Simulation summary

crystal  symmetry  theory  ΔHf [eV atom⁻¹]
Zr₃RuRh₂  P3̄m1  PBEsol  -0.70
hafnium germanate  P2₁/c  SevenNet-l3i5 (machine-learned potential)  -2.51